DFT results

| Formula | Space group | Case | Method | Remark | Result | experiment |
|---|---|---|---|---|---|---|
| VW3Ge2Si6 | C2/m | As substituting for Si (next to 1 Ge, 4 Si, 3 V and 2 W), 1 in 18 | r2SCAN | doubtful: it includes the strain energy of another functional's geometry | substitution energy 0.52 eV | - |
| Hf3CN2 | C2/m | P incorporated on the C sublattice (P_C), 1 in 5 | PBEsol | - | substitution energy 1.77 eV | - |
| ScNbSi2 | Pmn21 | (1 0 0) face, 7.4 Å film | LDA | - | work function 3.82 eV | - |
| CaAl2PbSi | P3m1 | (11-20) face, 8.7 Å film | PBE+D3(BJ) | doubtful: it includes the strain energy of another functional's geometry | surface energy 0.80 J/m² | - |
| dicesium oxide | Pnnm | N incorporated on the O sublattice (N_O), 1 in 8 | HSE06@PBE | - | computed widest gap near the Fermi level 1.710 eV; computed gap between filled and empty levels 1.710 eV; net spin moment of the cell 1 μB; largest spin moment on one atom 0.304 μB | Cs2O (R-3m): band gap = 2.0 eV (n-type) |
| In2GaAl2P5 | R3m | (11-20) surface, 6.0 Å film | r²SCAN+SOC | doubtful: it includes the strain energy of another functional's geometry | surface energy 0.88 J/m² | - |
| HgP4 | P21/c | - | r2SCAN | - | lattice constant a 5.507 Å; lattice constant b 5.257 Å; lattice constant c 7.833 Å | - |
| NbSSe | R3m | 2D sheet, 2 layers | PBE+D3(BJ) | - | mean distance to the nearest neighbour 2.509 Å; height between the outermost atoms 9.364 Å; mean spacing of the layers 6.117 Å | - |
| Hf3SiO8 | Cmmm | (0 1 0) face, 9.9 Å film | PBE | - | computed band gap 2.18 eV | - |
| Na4ClF3 | Pm-3m | - | MACE-MPA-0 (machine-learned potential) | - | shear modulus (Hill average) 18.75 GPa; Young's modulus (Hill average) 47.83 GPa; Poisson's ratio (Hill average) 0.275; longitudinal speed of sound in a polycrystal 5.113 km/s; transverse speed of sound in a polycrystal 2.847 km/s; elastic Debye temperature 370.4 K | - |
| In6Al2SbAs7 | Amm2 | - | MACE-MPA-0 (machine-learned potential) | - | bulk modulus 54 GPa | - |
| MnFePdNi | Pmm2 | - | PET-OMat-S (machine-learned potential) | without LO-TO splitting | highest zone-center phonon frequency 249 cm⁻¹ | - |